Calculated properties

MoReS₃Se (P6̄m2) by r2SCAN+rVV10 => DOS near EF (about ±0.4 eV) 0.374 states/eV per atom
Sr2HfNbO6 (P4/mmm) by PBEsol => enthalpy of formation -3.19 eV atom⁻¹
In4GaSb2As3 (R3m) by PBE => mean atomic volume 31.2 Å³/atom
BaNi₂P₂ (I4/mmm), -2% equibiaxial strain in (001) by PBEsol => DOS near EF (about ±0.2 eV) 0.742 states/eV per atom, elastic strain energy 4.625 meV atom⁻¹, ⟨σ∥⟩ (tension positive) -1.938 GPa